Simulation summary

Q: What does rMS-RPBEl give for TaPd3 (Pmmn)?
A: The density of states within about 0.2 eV of the Fermi level is 0.524 states/eV per atom.